compound	system	functional	remark	thermochemical threshold energy at 0 K [eV]
reaction H2NCH2CH2NH2(g) + e⁻ → CH2NH2⁺(g) + CH2NH2(g) + 2e⁻	parent molecule: ethylenediamine	CCSD(T)//ωB97X-D3(BJ)	-	9.45
the gas-phase ion-pair formation e⁻ + RuO4 → RuO3⁺ + O⁻ + e⁻	-	CCSD(T)//ωB97X-D3(BJ)	not checked against measurements; some of this molecule's thresholds have a large triples correction; spin-contaminated	13.46
gas-phase dissociative electron attachment e⁻ + Ir(MeCp) → Ir⁻ + MeCp	-	PBE0-D3(BJ)//ωB97X-D3(BJ)	not checked against measurements	1.43
the gas-phase ion-pair formation e⁻ + PtCl2(CO)2 → PtCl(CO)2⁺ + Cl⁻ + e⁻	-	r2SCAN-D4//ωB97X-D3(BJ)	not checked against measurements	8.31
gas-phase dissociative ionization e⁻ + Ru(acac)(CO) → Ru(acac) + CO⁺ + 2 e⁻	acac: acetylacetonato	ωB97M-V//ωB97X-D3(BJ)	not checked against measurements; a ground state's spin is unsure	16.46
the gas-phase dissociative electron attachment e⁻ + Ta(O)Me3 → TaMe3 + O⁻	-	PBE0-D3(BJ)//ωB97X-D3(BJ)	not checked against measurements; a ground state's spin is unsure	7.16
electron-impact cracking of GeHFCl gas to GeFCl⁺ + H + 2e⁻	-	ωB97M-V//ωB97X-D3(BJ)	not checked against measurements	11.81
ZrH2Cl + H⁺ + 2e⁻ channel in the electron ionization of gas-phase ZrH3Cl	-	r2SCAN-D4//ωB97X-D3(BJ)	not checked against measurements; a structure keeps a stray imaginary mode	16.58
W(NH2) + O⁻ channel of DEA to gaseous WO(NH2)	-	CCSD(T)//ωB97X-D3(BJ)	not checked against measurements; a ground state's spin is unsure	5.97
the gas-phase dissociative electron attachment e⁻ + CF3CH2OH → CF2CH2OH + F⁻	parent molecule: 2,2,2-trifluoroethanol	CCSD(T)//ωB97X-D3(BJ)	not checked against measurements	2.10
AlCl(OSiH3) + Cl⁻ channel of DEA to gaseous AlCl2(OSiH3)	-	ωB97M-V//ωB97X-D3(BJ)	not checked against measurements	1.50
the gas-phase dissociative ionization e⁻ + WH4 → WH3⁺ (rearranged) + H + 2 e⁻	-	B2GP-PLYP-D3(BJ)//ωB97X-D3(BJ)	not checked against measurements; a ground state's spin is unsure	11.44
electron-impact cracking of GeBr3 gas to GeBr2⁺ + Br + 2e⁻	-	PBE0-D3(BJ)//ωB97X-D3(BJ)	not checked against measurements	11.15
gas-phase DEA reaction W(O)H + e⁻ → WO⁻ + H	-	B2GP-PLYP-D3(BJ)//ωB97X-D3(BJ)	not checked against measurements	1.75
formation of the PtBr2⁺/Br⁻ ion pair in electron collisions with free PtBr3 molecules	-	ωB97M-V//ωB97X-D3(BJ)	not checked against measurements; a ground state's spin is unsure	8.32
the gas-phase ion-pair formation e⁻ + SeO(OH)2 → Se(OH)2⁺ + O⁻ + e⁻	-	ωB97M-V//ωB97X-D3(BJ)	not checked against measurements	11.31
gas-phase dissociative ionization e⁻ + VO(OiPr)3 → V(OiPr)3⁺ + O + 2 e⁻	-	ωB97M-V//ωB97X-D3(BJ)	not checked against measurements	12.29
the gas-phase ion-pair formation e⁻ + Ir(C2H4)(CO) → Ir(C2H4)⁻ + CO⁺ + e⁻	-	ωB97M-V//ωB97X-D3(BJ)	not checked against measurements; unsure, as CCSD(T) disagrees; a ground state's spin is unsure; spin-contaminated	15.98
the gas-phase dissociative electron attachment e⁻ + WOCl4(NHMe2) → WCl4(NHMe2) + O⁻	-	B2GP-PLYP-D3(BJ)//ωB97X-D3(BJ)	not checked against measurements	4.71
ScCl2 + F⁻ channel of DEA to gaseous ScFCl2	-	CCSD(T)//ωB97X-D3(BJ)	not checked against measurements	3.73
electron-impact cracking of BF(OH) gas to B(OH)⁺ + F + 2e⁻	-	B2GP-PLYP-D3(BJ)//ωB97X-D3(BJ)	not checked against measurements	14.66
NH2⁻ + W(NH2) fragmentation channel in DEA to gaseous W(NH2)2	-	r2SCAN-D4//ωB97X-D3(BJ)	not checked against measurements; a ground state's spin is unsure	3.67
formation of a rearranged CoH2⁺ ion via e⁻ + CoH2Cl → CoH2⁺ + Cl + 2e⁻ in the gas phase	-	B2GP-PLYP-D3(BJ)//ωB97X-D3(BJ)	not checked against measurements; a ground state's spin is unsure; a species has a lower, rearranged form	9.55
the gas-phase dissociative electron attachment e⁻ + SO2Cl → SOCl + O⁻	-	CCSD(T)//ωB97X-D3(BJ)	not checked against measurements	2.20
gas-phase dissociative electron attachment e⁻ + ZrCl2(NMe2) → ZrCl(NMe2) + Cl⁻	-	ωB97M-V//ωB97X-D3(BJ)	not checked against measurements; a ground state's spin is unsure	1.90
gas-phase dissociative ionization e⁻ + Ge(vinyl) → Ge⁺ + C2H3 + 2 e⁻	-	CCSD(T)//ωB97X-D3(BJ)	not checked against measurements	10.78
dissociative electron ionisation of isolated TaF5(AsH3) (products: TaF5, AsH3⁺, 2 e⁻)	-	ωB97M-V//ωB97X-D3(BJ)	not checked against measurements	10.16
gas-phase dissociative ionization e⁻ + AlMe2(vinyl) → AlMe2 + C2H3⁺ + 2 e⁻	-	PBE0-D3(BJ)//ωB97X-D3(BJ)	not checked against measurements	12.44
electron-impact cracking of SiH2(OH2) gas to SiH(OH2)⁺ + H + 2e⁻	-	PBE0-D3(BJ)//ωB97X-D3(BJ)	not checked against measurements	9.64
the gas-phase dissociative ionization e⁻ + Ni(CO)3(PMe3) → Ni(CO)2(PMe3)⁺ + CO + 2 e⁻	-	B2GP-PLYP-D3(BJ)//ωB97X-D3(BJ)	not checked against measurements; the double hybrid and the other functionals disagree	10.16
GeBr3 + F⁺ + 2e⁻ channel in the electron ionization of gas-phase GeFBr3	-	CCSD(T)//ωB97X-D3(BJ)	not checked against measurements	22.38
the gas-phase dissociative ionization e⁻ + Si(OMe)3(OtBu) → Si(OMe)3 + OtBu⁺ (rearranged) + 2 e⁻	-	ωB97M-V//ωB97X-D3(BJ)	not checked against measurements	11.32